Calculated properties

| Crystal | Space group | Case | Method | Remark | Result |
|---|---|---|---|---|---|
| amorphous In-Ga-Zn-O (In:Ga:Zn = 2:3:1) | - | Ga atom (with a share of the trapped electrons; neighbours O at 1.88, 1.98 and 2.01 Å; nearest metal In at 2.75 Å; 2.5 Å from the defect) at interstitial H (charge -1; as a hydroxyl; nearest metals Ga at 2.5 Å, Ga at 2.7 Å, In at 2.8 Å, In at 3.0 Å and Ga at 3.2 Å) | r²SCAN ΔSCF | not checked against measurements; a learned potential made the glass; it may ionize in a larger cell; metals trap two of the electrons, and in HSE06 such forms are almost never as stable as charge +1; without the cell's charged background, about 0.2 eV higher per unit of positive charge | core-level Ga 2p binding-energy shift (relative to its element's mean in the defect-free film) -0.70 eV |
| tetragonal (P42/nmc) Hf0.5Zr0.5O2 with Si on 6.25% of the cation sites | - | clamped to the polar phase's (111) plane at 0% biaxial strain, in its own lowest orientation, one quasi-random Hf15Zr15Si2O64 cell | DFT (PBEsol) | not checked against measurements; the tetragonal cell is distorted, and is tetragonal only on average | mean optical permittivity 5.20 |
| H⁺ release from aqueous [CuF(H2O)5]⁺ with elimination of H2O to form dissolved [CuF(OH)(H2O)3] | - | - | PBE0-D3(BJ)/SMD//B3LYP-D4 with no outer waters and a literature proton hydration energy | the same calculation in ωB97M-V/SMD missed its lab check; the method's mean absolute error on like measurements is 4.1 log units | pKa at 25 °C 7.6 |
| 4H-SiC | P63mc | P on Si's site next to interstitial H, 4H polytype, charge +1, spin 1/2, on the hexagonal site of Si, about C3v symmetry, nucleus: Si with 4 C at 1.86 to 1.93 Å, 2.65 Å from the atom with the most spin, mean of 3 alike | PBEsol on HSE06 geometries | this charge is never the stable one; the isotropic part lacks core polarization | isotropic ²⁹Si hyperfine coupling a -43.5 MHz; axial ²⁹Si hyperfine coupling b (A∥ = a + 2b) -0.94 MHz |
| zinc-blende InAs | F-43m | Ca on In's site, charge -1 | r2SCAN meta-GGA | - | displacement of Ca from the lattice site 0.01 Å |
| SiMe3(NHSiMe3) adsorbed on bare Pt(111) | - | adsorbed as the whole molecule, 0.94 per square nanometre | r²SCAN+rVV10 | at best metastable, as a reacted form is lower in r2SCAN+rVV10 | deformation energy of the surface 0.00 eV; deformation energy of the adsorbate 0.09 eV; interaction energy of the deformed adsorbate and surface -1.20 eV; nonlocal dispersion term of the adsorption energy -0.77 eV |
| coherent epitaxial V layer on clean MgO(100) | - | - | rev-vdW-DF2 | the same calculation in r2SCAN+rVV10 missed its lab check on wetting; the program warned about an electronic state | binding energy per atom of the first monolayer against free atoms (positive if bound) 3.19 eV |
| amorphous In-Ga-Zn-O (In:Ga:Zn = 1:3:2) | - | O atom (bonded to 2 Ga and 1 Zn; 2.62 Å from the defect) at an O vacancy holding one H (charge -1; as H on metal; the missing O was bonded to 2 Ga and 1 Zn; nearest metals Zn at 1.2 Å, Ga at 1.8 Å, Ga at 2.2 Å, Zn at 3.1 Å and Zn at 3.6 Å) | HSE06 on r²SCAN geometries | such values missed their lab check; a learned potential made the glass; metals trap two of the electrons, and in HSE06 such forms are almost never as stable as charge +1; includes a lasting rearrangement of the glass | quadrupole coupling C_Q of ¹⁷O 3.23 MHz |
| complex of Ir(SiH3)(CO)3 with CH3CHCH2 resulting from gas-phase silyl group transfer between Ir(CH2CHCH2)(CO)3 and SiH4 | - | spin singlet | PW6B95-D3(BJ)//ωB97X-D3(BJ) | not checked against measurements | enthalpy at 298 K relative to the separated reactants -98.4 kJ/mol |
| amorphous InGaZnO4 with 6.9 OH per nm² | - | intact adsorbed Ti(NMe2)4, coverage 0.86 per nm² | r²SCAN on r²SCAN+rVV10 geometries | one small patch, and a learned potential made the glass; the surface is metastable, as it has a lower form | shift of the vacuum level by the adsorbate (relative to the adsorbate-free surface) -0.49 eV |
| reaction [Ru(H2O)6]³⁺ + CH4N2S ⇌ [Ru(CH4N2S)(H2O)5]³⁺ + H2O in aqueous solution | - | ligand, in any protonation state: thiourea | ωB97M-V/SMD//B3LYP-D4 with 12 explicit outer waters | this method missed its lab check; the method's mean absolute error on like measurements is 1.8 log units; a structure keeps a stray imaginary mode | log10 of the binding constant at 25 °C 5.7; standard Gibbs energy of reaction at 25 °C -32.5 kJ/mol |
| reaction MoF5* + B* → MoF4* + BF* on the Mo(110) surface | - | - | rev-vdW-DF2 | this method missed its lab check; a lower path, on which other bonds change too, may exist | activation barrier from the separately adsorbed reactants 1.15 eV |
| CHOH(ads) on Ru(0001) with an initial EtCp coverage of 1.9 per nm² | - | lateral cell area: 1.59 nm² | rev-vdW-DF2 | this method missed its lab check on clean surfaces; an adsorbed state may be short-lived | formation energy (against CH4(g), H2O(g) and H2(g)) 1.24 eV |
| monoclinic HfO2 | - | substitutional Si impurity at the Hf site (SiHf), total magnetic moment 1 μB for q = +1 and 0 μB for q = 0 | r2SCAN meta-GGA | the host also self-traps holes; such energies were too low in their lab check | vertical photoionization energy (hole release from charge +1) 1.39 eV |
| gaseous AlMe3(OMe2)⁺ | - | doublet, cation of: (dimethyl ether)trimethylaluminium | ωB97X-D3(BJ) | - | zero-point energy 5.133 eV |
| (2×2) phase of fcc-site O on Ir(111) at 1/4 ML coverage | - | O atom (in C3H5O; bonded to C, and to Ir of the surface) of reacted EtCOOH (split into C3H5O (on Ir and O) and OH (on Ir)), adsorbed at an areal density of 0.98/nm² | PBEsol ΔSCF on r²SCAN+rVV10 geometries | not checked against measurements; other products may be lower | core-level O 1s binding-energy shift (relative to O bonded to C in gaseous EtCOOH, after adding the adsorbate-free surface's work function) -1.14 eV |
| amorphous SiO2 with 4.1 OH per nm², carrying the product of O-H* + MoCp2H2 → O-MoH(C5H5)2* + H2 | - | reaction MoH(C5H5)2* + H2 → MoH2(C5H5)2* + H* (with that H on an atom that held the fragment), 1.45 nm² surface unit cell, gas-phase pressure of 10 Pa | transition-state theory on optB88-vdW//r²SCAN+rVV10 | not checked against measurements; an approximate top, which may be no true saddle; one patch of a glass that a learned potential made; the precursor's own reaction is doubtful; the slab has a lower form | Arrhenius activation energy of the reaction from the adsorbed state (250 °C) 1.22 eV; log10 of the rate constant of the reaction from the adsorbed state in s⁻¹ (250 °C) -0.1; log10 of the forward rate per site in s⁻¹, ignoring the reverse reaction (250 °C) -7.4 |
| W | Im-3m | H interstitial migration, highest saddle point along the three-dimensional migration path, H with 3 W in its first coordination shell | r2SCAN meta-GGA | rough, from a coarse k-mesh | relaxation volume 2.9 Å³ |
| clean TiN(100) versus amorphous SiO2 with a surface OH density of 4.1 per nm² | - | initial uptake of tricarbonyl(trimethylenemethane)ruthenium after the inhibitor butanethiol (100 Pa; a layer with a one-molecule gap in each cell wherever it stays), gas-phase precursor at a pressure of 10 Pa | transition-state theory on r²SCAN+rVV10 (no better than guessing on published processes) | this method missed its lab check on sticking probabilities; first steps on ideal surfaces, not a film's selectivity; one patch of a glass that a learned potential made; the limits are for a further step that takes 1 s or no time; the reference surface relaxed to a lower form; the slab has a lower form; this approach missed its lab check on selectivity; uptake on TiN(100) is rough | lower limit of log10 of the uptake rate on TiN(100) over that on SiO2 (250 °C) -20.4; lower limit of log10 of the uptake rate on TiN(100) over that on SiO2 (350 °C) -17.2; upper limit of log10 of the uptake rate on TiN(100) over that on SiO2 (250 °C) -18.9; upper limit of log10 of the uptake rate on TiN(100) over that on SiO2 (350 °C) -14.0 |
| single gas-phase pair of neutral In and Os atoms | - | lowest state found, E(AB) − E(A) − E(B) | scalar-relativistic LDA | not checked against measurements | interaction energy (0.9 Å apart) 446.2 eV; interaction energy (1 Å apart) 279.1 eV |
| gas-phase activation of SiH2Cl2 by Ru(tmm)(CO)2 leading to the oxidative addition product RuH(SiHCl2)(tmm)(CO)2 | - | tmm: trimethylenemethane | ωB97M-V//ωB97X-D3(BJ) | this method missed its lab check on transition metals' reaction enthalpies; a species has a lower, rearranged form; the bond is only partly broken in the product | reaction enthalpy at 298 K -131.9 kJ/mol; Gibbs energy of reaction at 100 °C and 1 bar -64.3 kJ/mol; Gibbs energy of reaction at 200 °C and 1 bar -45.4 kJ/mol; Gibbs energy of reaction at 300 °C and 1 bar -26.5 kJ/mol; Gibbs energy of reaction at 400 °C and 1 bar -7.8 kJ/mol |
| SF6 adsorbed on bare β-Ga2O3(010) | - | coverage 0.73 per nm², intact | r²SCAN+rVV10 | the surface is metastable, as it has a lower form | net Bader charge on the adsorbate -0.01 e; vacuum level shift on adsorption -0.44 eV |
| HfC | Fm-3m | Cu impurity, element-rich limits at μi = μi(pure element) or where a vacancy formation energy reaches zero, other compounds neglected | optB86b-vdW on r²SCAN geometries | the same calculation in r2SCAN missed its lab check; this route is in doubt | equilibrium activation energy of diffusion by Hf vacancies, from its most stable site (Hf-rich) 14.91 eV; equilibrium activation energy of diffusion by Hf vacancies, from its most stable site (C-rich) 10.66 eV |
| amorphous Si3N4, surface groups: 4.3 NH2/nm² + 4.3 NH/nm² | - | reaction N-H* + HfCl4 → N-HfCl3* + HCl at a full inhibitor layer of acetic acid (bound by AcOH + NH2* → C2H3O2* + NH3; 4.3 per nm²), 1.16 nm² surface unit cell, gas-phase pressure of 10 Pa | transition-state theory on ωB97M-V//r²SCAN+rVV10 | not checked against measurements; its edge-sharing tetrahedra may be unusually reactive; one patch of a glass that a learned potential made; the slab has a lower form; with estimated vibrations | Arrhenius activation energy of the reaction from the adsorbed state (250 °C) 2.25 eV; log10 of the rate constant of the reaction from the adsorbed state in s⁻¹ (250 °C) -8.5; log10 of the reverse rate constant in s⁻¹ (250 °C) 12.1; log10 of the reaction probability per collision (250 °C) -7.4 |
| O vacancy near the SiO2/polar-GaN interfaces | - | interface 2, GaN (000-1) (N face)/amorphous SiO2, d = 4.8 Å into the SiO2, site bonded to 2 Si atoms | r2SCAN meta-GGA | one site in one model; a nearby site is lower; a lower state of another sort isn't counted; the same calculation in HSE06 missed its lab check | effective correlation energy U (charge +1) -0.41 eV |
| single gas-phase pair of neutral C and Os atoms | - | lowest-energy electronic solution found, interaction potential in units of the bare nucleus–nucleus Coulomb energy | scalar-relativistic r²SCAN | not checked against measurements; lacks spin-orbit coupling, which matters here | screening function (1.4 Å apart) -0.000861; screening function (1.5 Å apart) -0.00136 |
| SiCl3F_ads → SiCl3_ads + F_ads on silicon-terminated tetragonal WSi2(112) | - | - | harmonic transition-state theory on optB88-vdW//rev-vdW-DF2 | the same calculation in rev-vdW-DF2 missed its lab check on barriers; a lower path, on which other bonds change too, may exist; only an estimate, as no saddle converged | log10 of the forward rate constant in s⁻¹ (200 °C) 4.7; log10 of the forward rate constant in s⁻¹ (300 °C) 6.0; log10 of the forward rate constant in s⁻¹ (400 °C) 7.0; log10 of the backward rate constant in s⁻¹ (300 °C, per site at unit coverages) -5.0; log10 of the reaction probability per collision from the gas (300 °C) -6.1 |
| adsorbate-free Cu (111) facet | - | surface Cu atom (bonded to 9 Cu, and to Cl of the adsorbate; level with the adsorbate-free surface's top heavy atom; one of 3 alike) beside reacted ZnCl2 (split into ClZn (on Cu) and Cl (on Cu)), adsorbed at an areal density of 1.14/nm² | r²SCAN+rVV10 | other products may be lower | shortest bond length Cu-Cu 2.48 Å; longest bond length Cu-Cu 2.62 Å; bond length Cu-Cl (to the adsorbate) 2.34 Å |
| the gas-phase reaction BMe3(PMe3) → BMe3 + PMe3 | - | - | r²SCAN-D4//PBE0-D3(BJ) | this method missed its lab check | bond dissociation enthalpy at 298 K 76.3 kJ/mol |
| clean RuAl(110) surface | - | C atom (in C5MoO5; bonded to O and Mo, and to 2 Ru and Al of the surface) of reacted Mo(CO)6 (split into C5MoO5 (on Al and Ru) and CO (on Al and Ru)), adsorbed at an areal density of 1.00/nm² | r²SCAN ΔSCF on r²SCAN+rVV10 geometries | not checked against measurements; other products may be lower | core-level C 1s binding-energy shift (relative to C bonded to O and Mo in gaseous hexacarbonylmolybdenum, after adding the adsorbate-free surface's work function) -3.64 eV; initial-state part of the C 1s shift (relative to C bonded to O and Mo in gaseous hexacarbonylmolybdenum, after adding the adsorbate-free surface's work function) -0.56 eV; final-state (screening) part of the C 1s shift (relative to C bonded to O and Mo in gaseous hexacarbonylmolybdenum, after adding the adsorbate-free surface's work function) -3.08 eV |
| rutile MgF2 | P4_2/mnm | substitutional Zn impurity at the Mg site (ZnMg) | r2SCAN meta-GGA | - | distance from the Zn atom to its nearest neighbour, F (charge +1) 1.87 Å; displacement of the Zn atom from the lattice site (charge +1) 0.00 Å; distance from the Zn atom to its nearest neighbour, F (charge -2) 2.27 Å; displacement of the Zn atom from the lattice site (charge -2) 0.81 Å |
| Zr5Rh2In4 | Pbam | relaxed using the r2SCAN functional, c the shortest axis and b the longest | DFT (PBEsol) | - | ballistic conductance per area (across the (111) plane) 0.333 ×10¹⁵ S/m² |